With DFT-HSE06, we obtain for a tungsten-for-hafnium substitution (W_Hf) in baddeleyite-type HfO2 (overall spin moment 2 μB when the defect charge is 0, 3 μB when it is -1) (remark: the host also self-traps holes; such energies were too low in their lab check) a vertical emission energy for radiative capture of a hole by the defect in charge state -1 of 3.52 eV.